Computed values

According to mBEEF, cubic IrNbTaV in F-43m (remark: doubtful) has an average electron speed at the Fermi level of 2.752 10⁵ m/s.
According to PET-OMAD-S (machine-learned potential), cubic BiAgCaSr in F-43m (remark: without LO-TO splitting) has a highest phonon wavenumber at q = 0 (without LO–TO splitting) of 145 cm^-1.